Computed values

According to vdW-DF2, MoTaO4 [No. 113] has a ΔE_f of -2.7 eV/atom.
According to r²SCAN, ZrCuSn [No. 186] (ε_biax = +0.5% in the (0001) plane) has a calculated E_g of 0.0 eV.